We ran DFT-r2SCAN on Zn2Rh3Ti in Cmmm and found that its 3d orbital population per Ti atom (occupied states) is 2.7, its occupied Ti 3d band centre relative to E_F is -2.70 eV, its 4d orbital population per Rh atom (occupied states) is 8.5, its occupied Rh 4d band centre relative to E_F is -2.57 eV, its 3d orbital population per Zn atom (occupied states) is 10 and its occupied Zn 3d band centre relative to E_F is -6.96 eV.